Computed values

monoclinic bismuth dioxide (BiO₂) (C2/c, No. 15)
functional: HSE06
wavenumber of the lowest-lying optical phonon at the Brillouin zone centre (negative if imaginary): 57.96 1/cm

monoclinic CuC₄N₂H₄Cl₂ (C2/m, No. 12)
functional: r2SCAN+D3(BJ)
minimum first-shell coordination distance d_min of N: 1.336 Å
longest N bond length in the first coordination shell: 1.336 Å

W2CuNi (P4/mmm)
functional: HSE06
wavenumber of the lowest-lying optical phonon at the Brillouin zone centre (negative if imaginary): 107.2 1/cm

monoclinic HfLi₂K₂Se₄ (C2/m, No. 12)
functional: rev-vdW-DF2
remark: doubtful
electron band mass: 0.43 m_0

NaK2TlBr4 (Cmmm)
functional: HSE06+BSE
binding energy of the first direct exciton: 0.941 eV
lowest dipole-allowed exciton energy: 3.708 eV
RI at 589 nm (incl. excitons): 2.007

ZnThBr6 (C2/m)
functional: HSE06+D3(BJ)
theoretical bandgap energy: 3.90 eV

monoclinic ScClIBr (C2, No. 5)
functional: vdW-DF3-opt1
enthalpy of formation: -2.01 eV/atom

trigonal HfAg₂P₂ (P-3m1, No. 164)
functional: HSE06
remark: doubtful
theoretical minimum direct energy gap: 0.396 eV

monoclinic ordered Cd₂Sn₀.₅Ge₀.₅O₄ (C2/m, No. 12)
functional: HSE06
minimum first-shell coordination distance d_min of Ge: 1.857 Å
longest Ge bond length in the first coordination shell: 2.003 Å

trigonal Mn₂EuP₂ (P-3m1, No. 164)
functional: PBEsol+U+SOC
total magnetic moment per atom: 2.10 μB per atom

Hg4TeSe3 (P-43m)
functional: r²SCAN
highest phonon frequency at q = 0 for the cell used in the calculation: 157.8 1/cm
HgTe–HgSe mixing energy (F-43m endmembers as reference): 8.636 meV atom⁻¹

orthorhombic NbTi₃C₂N₂ (Cmmm, No. 65)
functional: PBEsol
enthalpy of formation: -1.35 eV/atom

hexagonal dihafnium sulfide (Hf₂S) (P6₃/mmc, No. 194), +2.4% biaxial strain parallel to (10-10)
functional: rSCAN
remark: doubtful
density of states within about 0.2 eV of the Fermi energy: 0.495 states/eV per atom

cubic ordered In₀.₂₅Ga₀.₇₅Sb (P-43m, No. 215)
functional: SCAN
atomic volume: 29.9 Å³ per atom

orthorhombic Sc₂Si (Cmcm, No. 63), in the Y₂Si lattice
functional: HSE03+SOC
density of states within about 0.2 eV of the Fermi energy: 0.411 states/eV per atom

AgMgZnGaS4 (I-4)
functional: PBEsol
atomic volume: 20.9 Å³ per atom

delafossite CuLaO₂
functional: revPBE0
theoretical minimum direct energy gap: 4.790 eV

MgCN2 (R-3m)
functional: mBEEF
atomic volume: 10.9 Å³ per atom

tetragonal PtPdGe (P4/nmm, No. 129)
functional: LDA
density of states within about 0.2 eV of the Fermi energy: 0.150 states/eV per atom

orthorhombic IrCoHf₂Zr₂Si₄ (C222, No. 21)
functional: MACE-MPA-0 (machine-learned potential)
remark: without LO-TO splitting
maximum zone-center phonon frequency (no LO-TO splitting): 508 1/cm

Mn2HgSeTe2 (Cm)
functional: MACE-MPA-0 (machine-learned potential)
remark: not the ground state
wavenumber of the lowest-lying optical phonon at the Brillouin zone centre (negative if imaginary): 35.09 1/cm

rhombohedral In₂NSb (R3m, No. 160)
functional: v2-sregTM
remark: doubtful
density of states within about 0.2 eV of the Fermi energy: 0.363 states/eV per atom
Fermi velocity averaged over the Fermi surface: 4.271 10⁵ m/s

NbGaCl6 (R-3)
functional: PBEsol
enthalpy of formation: -1.17 eV/atom

HfVWSi6 (Fmm2)
functional: PET-MAD-S 1.6 (machine-learned potential)
enthalpy of formation: -0.29 eV/atom